Crystal; Case; Functional; Remark; Result
In-Ga-O in the amorphous phase (In:Ga at. ratio 1:5); O atom (neighbours Ga at 1.91 Å (which has 5 O), Ga at 1.93 Å (5 O), Ga at 1.94 Å (5 O)), defect-free, quenched sample 8, 1 eV broadening, energy scale calibrated to ZnO's measured peak; LAK with a full core hole on r²SCAN geometries; "such values missed their lab check; a learned potential made the glass"; "rising-edge energy at 0.25 Mb in the O K-edge absorption spectrum 532.11 eV; spectral centroid E_c of the oxygen K-edge absorption in the range 528 to 548 eV 539.35 eV; O K-edge XANES peak energy (peak 1 of 5) 533.9 eV; absorption peak position E_peak at the O K edge (peak 2 of 5) 537.2 eV; hν at O K-edge XAS peak 3 of 5 541.2 eV; O K-edge XANES peak energy (peak 4 of 5) 545.1 eV"
amorphous multicomponent oxide with In, Ga and Zn cations in a mole ratio of 3:2:1; O atom (neighbours In at 2.02 Å (which has 5 O), In at 2.06 Å (5 O), In at 2.10 Å (6 O)), defect-free, quenched sample 7, 1 eV broadening, energy scale calibrated to ZnO's measured peak; r²SCAN with a full core hole; "such values missed their lab check; a learned potential made the glass"; "rising-edge energy at 0.25 Mb in the O K-edge absorption spectrum 531.46 eV; spectral centroid E_c of the oxygen K-edge absorption in the range 528 to 548 eV 538.39 eV; O K-edge XANES peak energy (peak 1 of 3) 533.1 eV; absorption peak position E_peak at the O K edge (peak 2 of 3) 536.0 eV; hν at O K-edge XAS peak 3 of 3 544.2 eV"
amorphous multicomponent oxide with In, Ga and Zn cations in a mole ratio of 2:2:1; O atom (neighbours Zn at 1.93 Å (which has 5 O), In at 2.13 Å (5 O), In at 2.23 Å (6 O), In at 2.61 Å (6 O)), defect-free, quenched sample 8, 1 eV broadening, energy scale calibrated to ZnO's measured peak; LAK with a full core hole on r²SCAN geometries; "such values missed their lab check; a learned potential made the glass"; "rising-edge energy at 0.25 Mb in the O K-edge absorption spectrum 531.18 eV; spectral centroid E_c of the oxygen K-edge absorption in the range 528 to 548 eV 538.44 eV; O K-edge XANES peak energy (peak 1 of 5) 532.5 eV; absorption peak position E_peak at the O K edge (peak 2 of 5) 534.2 eV; hν at O K-edge XAS peak 3 of 5 538.0 eV; O K-edge XANES peak energy (peak 4 of 5) 543.2 eV"
amorphous multicomponent oxide with In, Ga and Zn cations in a mole ratio of 2:3:1; O atom (neighbours Ga at 1.88 Å (which has 5 O), Zn at 1.97 Å (4 O), Zn at 2.01 Å (4 O), Ga at 2.06 Å (5 O)), defect-free, quenched sample 5, 1 eV broadening, energy scale calibrated to ZnO's measured peak; r²SCAN with a full core hole; "such values missed their lab check; a learned potential made the glass"; "rising-edge energy at 0.25 Mb in the O K-edge absorption spectrum 532.80 eV; spectral centroid E_c of the oxygen K-edge absorption in the range 528 to 548 eV 539.11 eV; O K-edge XANES peak energy (peak 1 of 4) 534.7 eV; absorption peak position E_peak at the O K edge (peak 2 of 4) 537.1 eV; hν at O K-edge XAS peak 3 of 4 540.9 eV; O K-edge XANES peak energy (peak 4 of 4) 546.2 eV"
amorphous Ga-Zn oxide (Ga:Zn = 1:5); O atom (neighbours Zn at 1.94 Å (which has 4 O), Zn at 1.97 Å (5 O), Zn at 1.99 Å (4 O), Zn at 2.06 Å (4 O)), defect-free, quenched sample 6, 1 eV broadening, energy scale calibrated to ZnO's measured peak; r²SCAN with half a core hole; "such values missed their lab check; a learned potential made the glass"; "rising-edge energy at 0.25 Mb in the O K-edge absorption spectrum 532.26 eV; spectral centroid E_c of the oxygen K-edge absorption in the range 528 to 548 eV 538.71 eV; O K-edge XANES peak energy (peak 1 of 4) 535.7 eV; absorption peak position E_peak at the O K edge (peak 2 of 4) 538.0 eV; hν at O K-edge XAS peak 3 of 4 540.3 eV; O K-edge XANES peak energy (peak 4 of 4) 545.8 eV"
amorphous In-Ga oxide (In:Ga = 2:1); O atom (neighbours Ga at 1.80 Å (which has 4 O), Ga at 1.92 Å (5 O), In at 2.16 Å (6 O)), defect-free, quenched sample 5, 1 eV broadening, energy scale calibrated to ZnO's measured peak; r²SCAN with half a core hole; "such values missed their lab check; a learned potential made the glass"; "rising-edge energy at 0.25 Mb in the O K-edge absorption spectrum 532.34 eV; spectral centroid E_c of the oxygen K-edge absorption in the range 528 to 548 eV 539.15 eV; O K-edge XANES peak energy (peak 1 of 3) 534.7 eV; absorption peak position E_peak at the O K edge (peak 2 of 3) 540.3 eV; hν at O K-edge XAS peak 3 of 3 546.4 eV"
Ga-Zn-O in the amorphous phase (Ga:Zn at. ratio 2:1); O atom (neighbours Ga at 1.84 Å (which has 4 O), Ga at 1.86 Å (4 O), Zn at 1.91 Å (4 O)), defect-free, quenched sample 1, 1 eV broadening, energy scale calibrated to ZnO's measured peak; r²SCAN with half a core hole; "such values missed their lab check; a learned potential made the glass"; "rising-edge energy at 0.25 Mb in the O K-edge absorption spectrum 532.97 eV; spectral centroid E_c of the oxygen K-edge absorption in the range 528 to 548 eV 539.09 eV; photon energy hν of the single maximum in the O K-edge photoabsorption cross-section 537.4 eV"
amorphous InGaZnO4 of low density (5.53 g/cm³); "O atom (neighbours Ga at 1.81 Å (which has 4 O), In at 2.11 Å (6 O), In at 2.34 Å (5 O); 3.36 Å from the defect) at an O vacancy (charge +2; the missing O was bonded to 1 Ga and 2 Zn; nearest metals Zn at 2.3 Å, Ga at 2.3 Å, Ga at 3.0 Å, Zn at 3.2 Å and Ga at 3.8 Å), 1 eV broadening, energy scale calibrated to ZnO's measured peak"; r²SCAN with a full core hole; "such values missed their lab check; a learned potential made the glass; includes a lasting rearrangement of the glass"; "rising-edge energy at 0.25 Mb in the O K-edge absorption spectrum 531.57 eV; spectral centroid E_c of the oxygen K-edge absorption in the range 528 to 548 eV 538.35 eV; O K-edge XANES peak energy (peak 1 of 3) 533.2 eV; absorption peak position E_peak at the O K edge (peak 2 of 3) 536.0 eV; hν at O K-edge XAS peak 3 of 3 543.9 eV"